Calculated properties

gas-phase conversion of MoF6 to MoClF5 via protonolysis by HCl with release of HF | PW6B95-D3(BJ)//ωB97X-D3(BJ) (remark: the same calculation in ωB97M-V missed its lab check on transition metals' reaction enthalpies) | reaction enthalpy at 298 K: 24.0 kJ/mol
InGaZnO4 in P2/m, vacancy of O, with its cations ordered, in its lowest form at each charge | DFT-r2SCAN (remark: not checked against measurements) | relaxation volume (charge +2, Fermi level at the valence band top): 7.7 Å³ | relaxation volume (charge +2, Fermi level at the conduction band bottom): 14.1 Å³ | slope of the formation energy with tensile biaxial strain in the (001) plane (charge +2, Fermi level at the valence band top): 91 meV/% | slope of the formation energy with tensile strain under uniaxial stress along [100] (charge +2, Fermi level at the valence band top): -7 meV/%
gas-phase reaction MoCl5(NEt2) → MoCl5 + NEt2 | CCSD(T)//PBE0-D3(BJ) (remark: not checked against measurements) | bond dissociation enthalpy at 298 K: 162.3 kJ/mol
gaseous CF3CF2CHF2, name: 1,1,1,2,2,3,3-heptafluoropropane | r²SCAN-D4//ωB97X-D3(BJ) (remark: not checked against measurements; the ion is at best metastable) | adiabatic electron affinity (the anion is much stretched): 0.06 eV | anion vertical detachment energy (the anion is much stretched): 3.16 eV
isolated Be⁰–I⁰ atom pair, lowest electronic state found, classical scattering, repulsive part of the potential, vs. center-of-mass energy | scalar-relativistic MP2 (remark: not checked against measurements; the basis may hold a barely bound electron too tightly) | momentum-transfer cross section (at 3000 eV): 0.256 Å²
aluminum nitride (AlN), substitutional As on the N site, defect charge +1, electron spin 1/2, point symmetry close to C_3v | DD-PBE0 on HSE06 geometries | net spin on all the Al atoms: 0.15 electrons | net spin on all the As atoms: 0.50 electrons | net spin on all the N atoms: 0.36 electrons
gaseous SiS, name: silicon monosulfide | r²SCAN-D4//ωB97X-D3(BJ) | adiabatic ionization energy: 10.37 eV
amorphous ternary oxide containing indium and zinc in a mole ratio of 1 to 3, Zn atom (neighbours O at 1.98, 1.98 and 2.06 Å; H at 1.64 Å; nearest metal Zn at 2.88 Å; 1.64 Å from the defect) at an O vacancy holding two H (charge 0; as two H on metals; the missing O was bonded to 1 In and 3 Zn; nearest metals Zn at 2.1 Å, Zn at 2.1 Å, Zn at 2.3 Å, In at 2.3 Å and Zn at 3.2 Å) | LAK on r²SCAN geometries (remark: such values missed their lab check; a learned potential made the glass) | quadrupole coupling C_Q of ⁶⁷Zn: 20.1 MHz | field-gradient asymmetry η: 0.58